orthorhombic Al4Pt2TaTi (No. 25), neutral C interstitial defect, 32-atom supercell / DFT-r2SCAN / displacement d_max of the most displaced host atom: 0.238 Å
rhombohedral TlO3Br (No. 160) / DFT-r2SCAN / unit-cell parameter a: 6.137 Å / mass per unit volume: 6.209 g/cm3 / ⟨d_NN⟩: 1.921 Å / mean bond length at the Br site for 3-fold coordination: 1.667 Å; vs observed: a = 6.149, c = 8.049 Å (KBrO3 type)
monoclinic Au2InSb (No. 6) / r²SCAN+SOC / electronic DOS in a window of about ±0.4 eV centered on the Fermi energy: 0.393 states/eV per atom
Zr4CoPd (P4/mcc) / PET-OMat-S (machine-learned potential) / enthalpy of formation: -0.38 eV atom⁻¹
SnGe5 (P21/m), Si substituting for Sn, 1 in 8 / r²SCAN+SOC (remark: doubtful: it includes the strain energy of another functional's geometry) / substitution energy: -0.10 eV
cubic MoVNb2 (No. 216) / PET-OMat-S (machine-learned potential) / softest optical mode frequency at q = 0 (negative if unstable): 177.0 cm⁻¹
orthorhombic Ni2CoMo3Si3 (1 0 0) surface (No. 44), 3.7 Å slab / DFT-HSE06 / workfunction: 4.49 eV
MgSn2As2 (R-3m), (11-20) surface, 6.1 Å film / DFT-r2SCAN / ⟨d_NN⟩: 2.661 Å / slab thickness d between the centres of the outermost atoms: 3.946 Å / shortest interatomic distance: 2.632 Å
tetragonal InRu3Ta2 (No. 123), neutral In-site vacancy, 24-atom supercell / DFT-HSE06 / electronic DOS in a window of about ±0.4 eV centered on the Fermi energy: 0.479 states/eV per atom
RbAg3Se2 (C2/m) / DFT-r2SCAN / enthalpy of formation: -0.52 eV atom⁻¹
cubic Ni4IrW (No. 216) / DFT-PBEsol / electronic DOS in a window of about ±0.4 eV centered on the Fermi energy: 1.039 states/eV per atom
Rb3NaRu2O8 (P-3m1), neutral O vacancy (2-fold site), 42-atom cell / DFT-HSE06 / calculated max. energy gap near E_F: 2.366 eV / calculated energy separation between the highest filled and lowest empty states: 2.366 eV / total magnetization of the cell: 12 μB / highest spin moment of any atom: 1.037 μB